pyrite-type MgSe2 (space group Pa-3) by PET-OMAD-S (machine-learned potential) → Hill shear modulus 27.39 GPa, VRH Young's modulus 69.68 GPa, elastic constant C11 91.13 GPa, elastic constant C12 30.78 GPa, elastic constant C44 25.68 GPa, νH 0.272
LuTaSe4 (lutetium tantalum selenide) (space group P2/c) by BEEF-vdW → Hill shear modulus 17.65 GPa, VRH Young's modulus 48.05 GPa, νH 0.361, longitudinal wave velocity of the polycrystalline aggregate 3.322 km/s, shear sound speed (polycrystalline) 1.549 km/s
LiCuSc2S4 (space group I-42m) by optB88-vdW → Hill shear modulus 9.94 GPa, VRH Young's modulus 28.10 GPa, elastic constant C11 67.92 GPa, elastic constant C12 52.87 GPa, elastic constant C13 46.81 GPa
MgNiSi (magnesium nickel silicide) (space group P4/nmm) by PET-OMAD-S (machine-learned potential) → Hill shear modulus 35.78 GPa, VRH Young's modulus 94.65 GPa, elastic constant C11 148.1 GPa, elastic constant C12 37.33 GPa, elastic constant C13 71.08 GPa, elastic constant C33 152.8 GPa
TiTaNbRh (space group F-43m) by PET-OMAD-S (machine-learned potential) → Hill shear modulus 69.47 GPa, VRH Young's modulus 184.9 GPa, elastic constant C11 303.3 GPa, elastic constant C12 122.0 GPa, elastic constant C44 58.06 GPa, νH 0.331
PtSeO4 (space group I-4) by GGA-PBEsol → Hill shear modulus 33.49 GPa, VRH Young's modulus 82.97 GPa, elastic constant C11 195.6 GPa, elastic constant C12 -22.06 GPa, elastic constant C13 33.13 GPa, elastic constant C33 51.55 GPa
CdAgNaGeSe4 (space group I-4) by GGA-PBEsol → Hill shear modulus 9.33 GPa, VRH Young's modulus 25.98 GPa, elastic constant C11 58.31 GPa, elastic constant C12 38.95 GPa, elastic constant C13 36.24 GPa, elastic constant C33 38.41 GPa
Al2InAsP2 (space group P3m1) by PET-MAD-S 1.6 (machine-learned potential) → Hill shear modulus 37.91 GPa, VRH Young's modulus 96.30 GPa, elastic constant C11 127.4 GPa, elastic constant C12 45.05 GPa, elastic constant C13 35.52 GPa, elastic constant C33 141.1 GPa
PbSn3S2Se2 (space group C2/m) by MACE-MPA-0 (machine-learned potential) → Hill shear modulus 20.08 GPa, VRH Young's modulus 53.00 GPa, max. Γ phonon freq. (computed cell) 188.7 cm^-1, energy of mixing ΔE_mix (reference states: Pb2SSe and Sn2SSe, both in space group C2/m) 2.585 meV per atom, νH 0.320, longitudinal wave velocity of the polycrystalline aggregate 3.544 km/s
CsPbBiCl6 (space group P312) by PET-MAD-S 1.6 (machine-learned potential) → Hill shear modulus 2.54 GPa, VRH Young's modulus 7.12 GPa, elastic constant C11 20.83 GPa, elastic constant C12 16.76 GPa, elastic constant C13 9.68 GPa, elastic constant C33 10.06 GPa
ZrSi2O6 (space group C2/m) by GGA-PBEsol → Hill shear modulus 124.0 GPa, VRH Young's modulus 315.0 GPa, νH 0.270, longitudinal wave velocity of the polycrystalline aggregate 9.256 km/s, shear sound speed (polycrystalline) 5.193 km/s
TiTaW2 (space group F-43m) by PET-OMat-S (machine-learned potential) → Hill shear modulus 36.97 GPa, VRH Young's modulus 104.8 GPa, elastic constant C11 267.6 GPa, elastic constant C12 181.6 GPa, elastic constant C44 33.42 GPa, νH 0.417
Hf2TiO6 (space group C2/m) by GGA-PBEsol → Hill shear modulus 58.48 GPa, VRH Young's modulus 154.9 GPa, max. Γ phonon freq. (computed cell) 780.1 cm^-1, energy of mixing ΔE_mix (reference states: HfO2 and TiO2, both in space group C2/m) 10.54 meV per atom, νH 0.325, longitudinal wave velocity of the polycrystalline aggregate 5.723 km/s
KRb2InCl6 (potassium rubidium indium chloride) (space group R-3) by GGA-PBEsol → Hill shear modulus 3.74 GPa, VRH Young's modulus 10.41 GPa, elastic constant C11 28.16 GPa, elastic constant C12 15.59 GPa, elastic constant C13 10.24 GPa
WRh5 (space group P-62m) by PET-OMAD-S (machine-learned potential) → Hill shear modulus 130.0 GPa, VRH Young's modulus 341.4 GPa, elastic constant C11 478.5 GPa, elastic constant C12 209.1 GPa, elastic constant C13 213.2 GPa, elastic constant C33 510.0 GPa
Ti-Ir compound Ti2Ir (space group I4/mmm) by MACE-MPA-0 (machine-learned potential) → Hill shear modulus 85.24 GPa, VRH Young's modulus 226.4 GPa, elastic constant C11 323.8 GPa, elastic constant C12 178.2 GPa, elastic constant C13 162.8 GPa, elastic constant C33 319.2 GPa
Cu2InScO4 (space group C2/m) by r²SCAN → Hill shear modulus 41.29 GPa, VRH Young's modulus 113.0 GPa, νH 0.368, longitudinal wave velocity of the polycrystalline aggregate 6.021 km/s, shear sound speed (polycrystalline) 2.749 km/s
Hg7S4Te3 (space group R3m) by GGA-PBEsol → Hill shear modulus 14.80 GPa, VRH Young's modulus 40.35 GPa, elastic constant C11 74.09 GPa, elastic constant C12 37.23 GPa, elastic constant C13 34.63 GPa, elastic constant C33 81.88 GPa
RuAsSe (space group P2_1/c) by GGA-PBEsol → Hill shear modulus 99.05 GPa, VRH Young's modulus 245.4 GPa, νH 0.239, longitudinal wave velocity of the polycrystalline aggregate 5.952 km/s, shear sound speed (polycrystalline) 3.486 km/s
AgBiF4 (silver bismuth fluoride) (space group I4_1/amd) by PET-MAD-S 1.6 (machine-learned potential) → Hill shear modulus 25.45 GPa, VRH Young's modulus 69.23 GPa, elastic constant C11 111.8 GPa, elastic constant C12 65.85 GPa, elastic constant C13 61.33 GPa, elastic constant C33 145.4 GPa
Ga8PAs3Sb4 (space group R3m) by GGA-PBEsol → Hill shear modulus 35.98 GPa, VRH Young's modulus 89.86 GPa, elastic constant C11 112.8 GPa, elastic constant C12 34.90 GPa, elastic constant C13 29.77 GPa, elastic constant C33 122.3 GPa
Ba2AlTaO6 (barium aluminum tantalum oxide) (space group Fm-3m) by MACE-MPA-0+D3(BJ) (machine-learned potential) → Hill shear modulus 101.2 GPa, VRH Young's modulus 253.2 GPa, νH 0.251, longitudinal wave velocity of the polycrystalline aggregate 6.367 km/s, shear sound speed (polycrystalline) 3.670 km/s, θD from the mean sound velocity 518.8 K
BaCaZnCd (space group F-43m) by PET-OMat-S (machine-learned potential) → Hill shear modulus 14.43 GPa, VRH Young's modulus 35.92 GPa, elastic constant C11 41.54 GPa, elastic constant C12 14.44 GPa, elastic constant C44 15.04 GPa, νH 0.245
ZrNiSi4 (zirconium nickel silicide) (space group R-3m) by GGA-PBEsol → Hill shear modulus 75.70 GPa, VRH Young's modulus 192.7 GPa, elastic constant C11 222.5 GPa, elastic constant C12 106.1 GPa, elastic constant C13 80.67 GPa, elastic constant C33 297.1 GPa